Computed values

tetragonal BNO4 (I-4, No. 82) | LDA | m_e*: 1.38 m₀
rhombohedral Ga3Sr3SiGe2H3 (R3, No. 146) | PBE (remark: doubtful) | m_e*: 0.05 m₀
FeAs2 (Pnnm), -1.5% uniaxial strain along [100] | PBEsol (remark: doubtful: the gap is so narrow that the bands may be inverted) | m_e*: 1.58 m₀
delafossite ScCuO2 (R-3m) | TASK | m_e*: 0.69 m₀
tetragonal Li2CP2 (I4/mmm, No. 139) | LDA (remark: doubtful) | m_e*: 0.27 m₀
rhombohedral RbO3Cl (R3m, No. 160) | WC | m_e*: 1.16 m₀
trigonal ordered Na0.5Li2.5Sb (P3m1, No. 156) | mBJ | m_e*: 0.37 m₀
GaAlP2 (P-4m2), +2% biaxial strain in the (001) plane, other dimensions held | PBEsol | m_e*: 0.28 m₀
tetragonal Al2GaScN4 (P4mm, No. 99) | PBEsol (remark: doubtful) | m_e*: 0.22 m₀
trigonal AlBP2 (P3m1, No. 156) | PBEsol | m_e*: 0.29 m₀
sphalerite (ZnS), +1.6% (001) biaxial strain, out-of-plane dimension fixed | revPBE+D3(BJ) | m_e*: 0.18 m₀; vs experiment: unstrained ZnS (zincblende, F-43m): electron mass 0.3 m_e (298 K)
tetragonal ordered CdS0.5Se0.5 (P-4m2, No. 115) | GLLB-SC | m_e*: 0.13 m₀
orthorhombic Mg4H5F3 (Imm2, No. 44) | PBE+D3(BJ) | m_e*: 0.53 m₀
rhombohedral TaNaN2 (R-3m, No. 166) | PBEsol | m_e*: 0.60 m₀
rhombohedral ordered Sc0.5Al0.5N (R-3m, No. 166) | PW91 | m_e*: 0.36 m₀
rhombohedral NaNSiO (R3m, No. 160) | r2SCAN (remark: doubtful: the gap is so narrow that the bands may be inverted) | m_e*: 0.18 m₀